DFT results

gaseous AlMeF2, name: difluoro(methyl)aluminium | ωB97X-D3(BJ) | net atomic charge of aluminum in the Hirshfeld scheme 0.73 e | net Hirshfeld charge on the Me ligand -0.13 e | net charge on each F atom from Hirshfeld population analysis -0.30 e
gaseous AlMe(iBu), name: isobutyl(methyl)aluminium | ωB97X-D3(BJ) | net atomic charge of aluminum in the Hirshfeld scheme 0.36 e | net Hirshfeld charge on the Me ligand -0.19 e | Hirshfeld charge on the isobutyl ligand -0.17 e | spin population (Hirshfeld) of the aluminum atom 0.74 | Hirshfeld spin population ρ_s(CH₃) 0.10 | Hirshfeld spin population on the isobutyl ligand 0.15